When an In atom (with a share of the trapped electrons; neighbours O at 2.14, 2.20, 2.22 and 2.35 Å; nearest metal In at 2.92 Å; 1.78 Å from the defect) at an O vacancy with one H 2.1 Å away (charge -1; as H on metal; the missing O was bonded to 3 In and 1 Zn; the metals nearest to the vacant site are In at 1.6 Å, In at 1.8 Å, Zn at 2.4 Å, In at 2.8 Å and In at 3.5 Å) in In-Ga-Zn oxide (amorphous, 10:1:1 metal atomic ratio) is calculated with DFT (r2SCAN) (remark: a learned potential made the glass; it may ionize in a larger cell; metals trap two of the electrons, and in HSE06 such forms are almost never as stable as charge +1), the change in atomic-sphere s occupancy Δns (same atom, with the defect minus without) is 0.10.

We ran PBEsol on HSE06 geometries on the P_C-Ti_Si associate in 4H-silicon carbide (4H polytype, charge 0, spin 1/2, on the quasi-cubic site of C and the quasi-cubic site of Si, about Cs symmetry, nucleus: P with 3 Si at 2.15 to 2.16 Å and 1 Ti at 2.36 Å, part of the defect, 2.36 Å from the atom with the most spin) (remark: not fully relaxed; the isotropic part lacks core polarization; in a test radical the isotropic part was over 25% off the all-electron value) and found that its isotropic ³¹P hyperfine coupling constant is -46.1 MHz and its axial hyperfine parameter b of phosphorus-31 (with A∥ = a + 2b) is 0.19 MHz.

When an O atom (bonded to 2 Ga and 1 Zn; 3.82 Å from the defect) at an O vacancy (charge 0; the missing O was bonded to 3 In and 1 Zn; nearest metals In at 1.9 Å, Zn at 1.9 Å, In at 2.1 Å, In at 3.2 Å and Zn at 3.5 Å) in In-Ga-Zn oxide (amorphous, 3:2:1 metal atomic ratio) is calculated with HSE06 on r2SCAN geometries (remark: such values missed their lab check; a learned potential made the glass; it may ionize in a larger cell), the ¹⁷O NMR quadrupolar coupling parameter C_Q is 5.19 MHz.

When H_O (one H on an O site) in amorphous In-Ga-Mg oxide with In:Ga:Mg = 1:1:1 (In-bound H in charge state -1, bond length 1.76 Å, min. H···O separation 2.35 Å) is calculated with DFT (r2SCAN) (remark: a learned potential made the glass; this method's wavenumbers just missed their lab check), the ω_max of H (harmonic) is 1708 1/cm and the QTAIM charge of H is -0.44 e.

We ran rev-vdW-DF2 on an ordered monolayer of the thiol C6H6S (R-SH → RS* + H*, R = phenyl, H* on a surface anion) on bare tetragonal SrTiO3(001), SrO-ended (3-molecule cell, 4.95 molecules/nm²) (remark: this kind of calculation missed its lab check; such changes were mostly too negative; protons moved, so the layer isn't quite the equation's product) and found that its work function shift ΔΦ on coating (vacuum-level step, excluding band bending) is 2.26 eV.

We ran hybrid DFT (HSE06) on Ni_Y in trigonal yttrium oxyfluoride and found that its Ni–O nearest-neighbour bond length for charge -1 is 1.98 Å, its Δr(Ni) from the lattice site, q = -1 is 0.50 Å, its Ni–O nearest-neighbour bond length for charge -2 is 1.99 Å and its Δr(Ni) from the lattice site, q = -2 is 1.06 Å.

We ran RPBE on r2SCAN geometries on one impact of a neutral 50 eV Ar atom on Mo(110) covered by a half-monolayer O adlayer in threefold hollows, (2×1) periodicity (θ = 0°, impact point 0.1 Å from the topmost atom, O, trajectory 0.10 Å from O sitting 1.1 Å above the top and 1.65 Å from top-level Mo, T = 0 K) (remark: not checked against measurements; one trajectory, not a mean) and found that its residual energy change ΔE (relaxed slab and departed species at rest minus unperturbed slab and free projectile) is 4.08 eV.

We ran TASK on r2SCAN+rVV10 geometries on Te-site-doped 2H-MoTe₂ (P63/mmc) with an atomic ratio I/(Te + I) of 1% (2.6×10²⁰ cm⁻³) (bulk layered host at its undoped r2SCAN+rVV10 lattice constants, regularly spaced neutral dopants, without spin-orbit effects) (remark: the same calculation in HSE06 missed its lab check; the sampled k-points may miss some valleys) and found that its optical m* for n-type carriers is 0.677 m₀ and its unscreened plasma frequency is 0.727 eV.

We ran harmonic transition-state theory on RPBE//rev-vdW-DF2 on the reaction TiCpCl3* → Ti(cyclo[CCHCHCHCH])Cl3* + H* on Al-terminated γ-TiAl(110) precovered with 3.7 CH3CH(CH2)CH3 per nm² (slab cell with a surface area of 1.37 nm²) (remark: the surface itself rearranges; may include the slab's own magnetism; the layer rearranges into a higher form than its reference, and a lower one may exist; may include a further rebuilding of the surface; may be too fast, as any rise to the separated fragments isn't counted; the reactant is unbound in this method, so this means little) and found that its log10 of the forward rate constant in s⁻¹ at 200 °C is -26.5, its log10 of the forward rate constant in s⁻¹ at 300 °C is -19.8 and its log10 of the forward rate constant in s⁻¹ at 400 °C is -15.1.

We ran r2SCAN ΔSCF on r2SCAN+rVV10 geometries on a C atom (bonded to H, 2 C and Hf; one of 8 alike) of intact adsorbed Hf(MeCp)2Me(OMe) on amorphous Al₂O₃ with 7.2 OH groups/nm² (adsorbed at a surface density of 0.45 × 10¹⁴ per cm²) (remark: not checked against measurements; one small patch, and a learned potential made the glass; the surface is metastable, as it has a lower form; a bond of the surface opens) and found that its core-level C 1s binding-energy shift (relative to C bonded to H, 2 C and Hf in gaseous Hf(MeCp)2Me(OMe), a mean over 8 such atoms) is -0.38 eV, its initial-state part of the C 1s shift (relative to C bonded to H, 2 C and Hf in gaseous Hf(MeCp)2Me(OMe), a mean over 8 such atoms) is 0.23 eV and its final-state (screening) part of the C 1s shift (relative to C bonded to H, 2 C and Hf in gaseous Hf(MeCp)2Me(OMe), a mean over 8 such atoms) is -0.61 eV.

We ran hybrid DFT (HSE06) on an N atom (bonded to 3 Al at 1.89 to 1.90 Å; 0.0 Å from the defect's centre; 1.3 Å into the Al0.25Ga0.75N from the interface at the N face (000-1) of Al0.25Ga0.75N) at an N dangling bond (backed by three Al) (charge +1; spin moment 2 μB; 1.3 Å into the Al0.25Ga0.75N from the interface at the N face (000-1) of Al0.25Ga0.75N) in a stack of Al₂O₃ layer on the (0001) surface of Al₀.₂₅Ga₀.₇₅N (remark: one small model of the interface; the glass has partly ordered) and found that its ground-state IAO charge of N is -0.73 e.

We ran r2SCAN+rVV10 on the band of the torsion of OH bonded to Si (one mode per cell) at the reacting site after the step O-HfCl(OH)2* + H2O → O-Hf(OH)3* + HCl (earlier: HfCl4 binds at O-H and loses Cl as HCl, then H2O replaces the grafted group's Cl with OH, releasing HCl (twice)) on α-cristobalite SiO2(101) with 4.9 single silanols per nm² (1.6 nm² cell) (remark: such values missed their lab check in r2SCAN+rVV10; the product may have lower forms) and found that its ω_harm is 817 1/cm.

We ran r2SCAN with HSE06 band edges on F_P in zinc blende gallium phosphide (optimal growth conditions for doping, F at -3.88 eV and P at -1.05 eV on a chemical-potential scale where the pure elements are 0) (remark: not checked against measurements) and found that its defect formation energy of the -1 charge state for EF at the valence band edge is 4.13 eV and its defect formation energy of the -2 charge state for EF at the valence band edge is 6.03 eV.

When an O atom (bonded to 3 In and 1 Ga; 3.96 Å from the defect) at interstitial H (charge -1; as a hydroxyl; nearest metals In at 2.7 Å, Zn at 2.7 Å, Zn at 2.7 Å, Ga at 2.9 Å and Zn at 3.0 Å) in In-Ga-Zn oxide (amorphous, 2:1:2 metal atomic ratio) is calculated with LAK on r2SCAN geometries (remark: such values missed their lab check; a learned potential made the glass; metals trap two of the electrons, and in HSE06 such forms are almost never as stable as charge +1; includes a lasting rearrangement of the glass), the ¹⁷O NMR quadrupolar coupling parameter C_Q is 2.93 MHz.

We ran DFT (r2SCAN) on an In atom (bonded to 6 O; 2.71 Å from the defect) at interstitial H (charge -1; as a hydroxyl; nearest metals Zn at 2.4 Å, In at 2.6 Å, In at 2.7 Å, Ga at 2.9 Å and Zn at 2.9 Å) in In-Ga-Zn oxide (amorphous, 1:1:2 metal atomic ratio) (remark: not checked against measurements; a learned potential made the glass; it may ionize in a larger cell; metals trap two of the electrons, and in HSE06 such forms are almost never as stable as charge +1; includes a lasting rearrangement of the glass; without the cell's charged background, about 0.2 eV higher per unit of positive charge; with the core hole its sign may differ) and found that its initial-state In 1s core-level binding energy shift relative to the In average in the defect-free film is 0.39 eV and its ΔEB(In 1s, initial state) with respect to the same site in the defect-free cell is 0.43 eV.

We ran LAK on r2SCAN geometries on diamond (Fd-3m) with Te on 0.781% of the C sites (1.4×10²¹ cm⁻³) (periodic array of neutral dopants, at the undoped r2SCAN lattice, site symmetry 3m, no spin-orbit coupling) (remark: not checked against measurements; another form is close in energy, and other methods may prefer it) and found that its ΔE_VBM (doped minus undoped, host cores aligned) is 0.062 eV, its fraction of spectral weight preserved at the valence band edge is 93 % and its proportion of the VBM wavefunction residing on Te is 3.8 %.